{"compound": "wurtzite AlN", "space_group": "P63mc", "system": "Ir on Al's site, charge -2, spin 1, about C3v symmetry, nucleus: Al with 4 N at 1.87 to 1.90 Å, 5.16 Å from the atom with the most spin, mean of 6 alike", "method": "hybrid DFT (HSE06)", "e²qQ/h of ²⁷Al [MHz]": 2.23, "EFG asymmetry parameter η": 0.74, "spin density integrated over the atom's Voronoi cell [electrons]": 0.001, "atomic p spin population ρ_p (PAW sphere) [electrons]": 0.001}
{"compound": "α-aluminium oxide", "system": "complex formed by F substituting for O and N substituting for O (F_O–N_O), charge +1, spin 1/2, about C1 symmetry, nucleus: Al with 4 O at 1.78 to 1.94 Å and 1 N at 1.88 Å, 1.88 Å from the atom with the most spin", "method": "r2SCAN on HSE06 geometries", "e²qQ/h of ²⁷Al [MHz]": 7.62, "spin density integrated over the atom's Voronoi cell [electrons]": -0.002}